Formula  Symmetry  Case  Functional  Remark  Result
NiBaO₂  Cmcm  interstitial aluminum (Alᵢ)  r2SCAN+U  -  change in total magnetic moment of the cell on adding one Al atom 5 μB
Cd₂Ge₂SbP₃  C2  compare: mixture  LDA against the same mixture relaxed again  -  ΔE_LDA vs. competing-phase mixture 44 meV atom⁻¹
(027)-oriented HgY₇S₅ surface  Cmcm  -  r2SCAN+rVV10  -  γ_surf 1.20 J/m2
GaScCaO₄  R3m  -  HSE06  -  calculated minimum vertical gap between the valence and conduction bands 4.71 eV; calculated band gap in the presence of spin-orbit coupling 4.71 eV
Mg₁₁BaLi  C2/m  -  r2SCAN+rVV10  -  formation enthalpy -0.04 eV atom⁻¹
BaGe₇N₁₀  Pc  -  HSE06  -  calculated bandgap 3.87 eV
(011)-oriented KTP-type RbSnO₅As surface  -  -  r²SCAN  -  γ_surf 0.81 J/m2
CoCN₂  P6₃/mmc  interstitial boron (Bᵢ)  r²SCAN  with the framework broken  B binding energy (one added atom) -1.62 eV
Ag₃₂NbSc₃₁  Im3̄m  spin polarisation off  r²SCAN  -  crystallographic density Dx 6.46 g/cm^3; E_coh 3.72 eV atom⁻¹; electronic density of states at the Fermi level N(EF) 0.816 per eV per atom
(001)-oriented NiBaGe surface  Pnma  -  the study of adsorption in the RPA (on RPBE's orbitals and structures)  -  RPA energy of CO bound to a single surface atom minus that at its lowest-energy other site -0.09 eV
Ca8Pt6SbBF48  R-3  no spin  r2SCAN0  -  formation enthalpy -2.81 eV atom⁻¹
Sc2CdN  P63/mmc  -  r²SCAN  -  G 45 GPa; elastic modulus 117 GPa
(100)-oriented ZnNbTi₂ surface  I4/mmm  -  r²SCAN  -  work function Φ 3.91 eV
Sc₆Se₂S  P2₁/c  -  r2SCAN+rVV10  -  G 43 GPa; elastic modulus 109 GPa
Ta₂Te₃  C2/m  -  r2SCAN+D4  -  calculated bandgap 0.00 eV
Ru₂KP₂  I4/mmm  -  r2SCAN+rVV10  -  magnetic moment per atom 0.00 μB/atom
CaF2-type CoSi₂  -  -  derived from r2SCAN, and from the RPA on the lowest face (on RPBE's orbitals, with r2SCAN's relaxation)  -  shear modulus times atomic spacing, normalized by the random-phase approximation (RPA) surface energy 10.6
Fe₅ZrSi₃  P4/mmm  -  r²SCAN  -  magnetic moment per atom 0.00 μB/atom
GaAuK₂  R3m  -  the RPA on the volume (on r2SCAN's orbitals)  -  RPA atomic volume 37.62 Å3/atom
AlGe  P-1  interstitial C  r²SCAN  -  C binding energy (one added atom) -2.14 eV; partial atomic volume of a single added C atom 12.1 Å^3; change in total magnetic moment of the cell on adding one C atom 0.00 μB
Hf3FeSi3  C2/m  -  r²SCAN  -  formation enthalpy -0.78 eV atom⁻¹
Mn5SiB2  I4/mcm  (001) surface  RPBE  -  RPBE-calculated hydrogen adsorption energy ΔE_H* -0.42 eV; RPBE-calculated chlorine adsorption energy ΔE_Cl* -1.15 eV; RPBE adsorption energy difference E_ads(H) − E_ads(Cl) 0.72 eV
MgAl2S4  Pnma  -  the study of doping limits (r2SCAN, against HSE06's band edges)  -  upper limit of the Fermi level under n-type doping, measured down from the CBM 0.83 eV; E_pin(p-type) − E_VBM 0.91 eV; larger of the doping-limit offsets EC − E_lim(n) and E_lim(p) − EV 0.91 eV
Bi₃Pb₅  Amm2  -  r2SCAN+rVV10  -  formation enthalpy 0.03 eV atom⁻¹